Simulation summary

* rhombohedral NaErO2 (#166): PBEsol+SOC (remark: doubtful) largest spin moment on one atom 2.713 μB, largest orbital moment on one atom, in size 4.060 μB
* monoclinic Ca3Hf2TaN6 (#12), Sn_Hf, 1 out of 6: r2SCAN density of states within about 0.4 eV of the Fermi level 0.165 states/eV per atom
* tetragonal SrNiSnGe2 (#107), V_Sr^{0}, relative to the pure elements, supercell of 25 atoms: HSE06 (remark: doubtful: it includes the strain energy of another functional's geometry) formation energy 2.81 eV
* KCaCl3 (Cmcm), Sr substituting for Ca, 1 in 6: PBEsol computed widest gap near the Fermi level 5.273 eV, computed gap between filled and empty levels 5.273 eV
* zinc-blende aluminium arsenide (#216), O_i^{0}, cell size N_atoms = 32: LDA computed widest gap near the Fermi level 1.381 eV, computed gap between filled and empty levels 1.381 eV [experiment: undoped AlAs (zincblende, F-43m): band gap = 2.15 eV (298 K)]
* cubic Pd3S4 (#227), Pd_i^{0}, cell size N_atoms = 56: r2SCAN density of states within about 0.4 eV of the Fermi level 0.412 states/eV per atom
* tetragonal ordered Hf0.75Zr0.25Fe (#123), Co_Fe (next to 4 Hf and 4 Zr), 1 out of 16: r2SCAN (remark: doubtful) substitution energy -0.86 eV
* orthorhombic Sr2Bi2O7 (#74): HSE06 lattice constant a 7.774 Å, lattice constant b 10.78 Å, lattice constant c 7.871 Å
* SrGeSe3 (C2/m), (001) surface, 14.1 Å film: MS-B86bl ionization potential 4.98 eV
* hexagonal Ti4CrAlC2 (11-20) surface (#187), 6.0 Å thin film: PBEsol (remark: doubtful) work function 3.37 eV
* τ-MnAl (P4/mmm), Cd substituting for Al, 1 in 16: r2SCAN+rVV10 (remark: doubtful: it includes the strain energy of another functional's geometry) substitution energy 1.48 eV
* trigonal CsYSnCl6 (11-20) surface (#149), 10.8 Å thin film: r2SCAN (remark: doubtful: it includes the strain energy of another functional's geometry) surface energy 0.18 J/m2
* rhombohedral ordered Ga0.8Al0.2P (#160): AM05 (remark: doubtful: it includes the strain energy of another functional's geometry) formation energy -0.43 eV/atom
* trigonal Ti5NbC2N4 (#156): SG4 density of states within about 0.4 eV of the Fermi level 0.345 states/eV per atom
* rhombohedral magnesium carbodiimide (MgCN2) (#166), (10-10) surface, 5.6 Å thin film: HISS (remark: doubtful: the cells may differ in a second way, such as a distortion that only some of them made, so their differences needn't come from the stated change) electron affinity 3.39 eV
* Cd4HgS4Te (Imm2), (100) surface, 8.5 Å film: vdW-DF-cx electron affinity 4.12 eV
* hexagonal Ti2ZnAl3 (10-10) surface (#194), 8.9 Å thin film: HSE06 computed band gap 0.00 eV
* Nb2VC2 (C2/m), (001) surface, 5.5 Å film: r2SCAN+D3(BJ)-ATM+SOC surface energy 2.95 J/m2
* cubic Ni3PdAl4Pb4 (#215): PET-OMat-S (machine-learned potential) formation energy -0.11 eV/atom
* tetragonal RbKMgH4 (#107): PBEsol+D3(BJ) computed band gap 3.15 eV
* monoclinic ordered HfS0.2Se1.8 (#8): PET-MAD-S 1.6+D3(BJ) (machine-learned potential) formation energy -1.58 eV/atom
* tetragonal Hf4Ru3Ir (#139): LDA computed band gap 0.00 eV
* cubic RuCu3Al8 (#221): BEEF-vdW density of states within about 0.4 eV of the Fermi level 0.424 states/eV per atom
* tetragonal Fe3Ni4Ga (#139): PBEsol magnetic moment 1.15 μB/atom